First-principles data

Compound & Space group & Method & Result \\
\hline
La5CoRe3O16 & P-1 & r2SCAN+U shifted to the HSE06 gap & refractive index at long wavelengths 2.41; electronic permittivity 5.81; refractive index at 589 nm 2.65; birefringence at long wavelengths 0.256; birefringence at 589 nm 0.896; onset of direct absorption at 1 per μm 1.58 eV \\
BLa$_3$O$_9$W & P6$_3$ & r2SCAN shifted to the HSE06 gap & refractive index at long wavelengths 2.02; electronic permittivity 4.09; refractive index at 589 nm 2.06; birefringence at long wavelengths 0.039; birefringence at 589 nm 0.045; Abbe number 34 \\
F$_2$N$_2$O$_4$Xe & P$\bar{1}$ & r2SCAN+rVV10 shifted to the HSE06 gap & refractive index at long wavelengths 1.74; electronic permittivity 3.03; refractive index at 589 nm 1.78; birefringence at long wavelengths 0.241; birefringence at 589 nm 0.256; Abbe number 26 \\
AsBeCuO$_4$ & I$\bar{4}$ & r2SCAN shifted to the HSE06 gap & refractive index at long wavelengths 1.84; electronic permittivity 3.39; refractive index at 589 nm 1.90; birefringence at long wavelengths 0.077; birefringence at 589 nm 0.098; onset of direct absorption at 1 per μm 2.85 eV \\
Tl2CaF4 & I4/mmm & r2SCAN shifted to the HSE06 gap & refractive index at long wavelengths 1.77; electronic permittivity 3.13; refractive index at 589 nm 1.81; birefringence at long wavelengths 0.010; birefringence at 589 nm 0.008; Abbe number 29 \\
CsLuO$_7$P$_2$ & P2$_1$/c & r2SCAN shifted to the HSE06 gap & refractive index at long wavelengths 1.60; electronic permittivity 2.56; refractive index at 589 nm 1.61; birefringence at long wavelengths 0.016; birefringence at 589 nm 0.017; Abbe number 73 \\
Br$_2$CeLaO$_2$ & P4mm & r2SCAN+rVV10 shifted to the HSE06 gap & refractive index at long wavelengths 1.95; electronic permittivity 3.79; refractive index at 589 nm 1.97; birefringence at long wavelengths 0.040; birefringence at 589 nm 0.042; Abbe number 52 \\
BrCaCl$_2$Rb & P4mm & r2SCAN+rVV10 shifted to the HSE06 gap & refractive index at long wavelengths 1.65; electronic permittivity 2.72; refractive index at 589 nm 1.67; birefringence at long wavelengths 0.011; birefringence at 589 nm 0.013; Abbe number 41 \\
CuO$_6$SeZn$_2$ & C2/c & r2SCAN shifted to the HSE06 gap & refractive index at long wavelengths 1.99; electronic permittivity 3.98; refractive index at 589 nm 2.05; birefringence at long wavelengths 0.107; birefringence at 589 nm 0.125; Abbe number 22 \\
Ca$_2$O$_8$Zr$_3$ & C2/m & r2SCAN shifted to the HSE06 gap & refractive index at long wavelengths 1.91; electronic permittivity 3.64; refractive index at 589 nm 1.94; birefringence at long wavelengths 0.096; birefringence at 589 nm 0.102; Abbe number 40 \\
F$_6$HfTi & R$\bar{3}$m & r2SCAN+U shifted to the HSE06 gap & refractive index at long wavelengths 1.50; electronic permittivity 2.24; refractive index at 589 nm 1.55; Abbe number 7.2; onset of direct absorption at 1 per μm 2.85 eV; calculated onset above band gap 0.26 eV \\
AsCl$_6$CsNa & P312 & r2SCAN+rVV10 shifted to the HSE06 gap & refractive index at long wavelengths 1.81; electronic permittivity 3.26; refractive index at 589 nm 1.94; birefringence at long wavelengths 0.034; birefringence at 589 nm 0.101; onset of direct absorption at 1 per μm 1.05 eV \\
BaNbO(IO3)5 & Cc & r2SCAN shifted to the HSE06 gap & refractive index at long wavelengths 2.03; electronic permittivity 4.11; refractive index at 589 nm 2.08; birefringence at long wavelengths 0.031; birefringence at 589 nm 0.036; Abbe number 25 \\
F$_8$Pb$_3$Ra & I4/mmm & r2SCAN shifted to the HSE06 gap with spin–orbit coupling & refractive index at long wavelengths 1.76; electronic permittivity 3.08; refractive index at 589 nm 1.79; birefringence at long wavelengths 0.000; birefringence at 589 nm 0.000; Abbe number 34 \\
Li$_2$Se$_6$UY$_2$ & C2/m & r2SCAN+rVV10 shifted to the HSE06 gap & refractive index at long wavelengths 2.36; electronic permittivity 5.58; refractive index at 589 nm 2.48; birefringence at long wavelengths 0.135; birefringence at 589 nm 0.165; onset of direct absorption at 1 per μm 2.86 eV \\
Br$_6$CuIrRb & C2 & r2SCAN+rVV10 shifted to the HSE06 gap & refractive index at long wavelengths 2.14; electronic permittivity 4.60; refractive index at 589 nm 2.04; birefringence at long wavelengths 0.309; birefringence at 589 nm 0.240; onset of direct absorption at 1 per μm 1.45 eV \\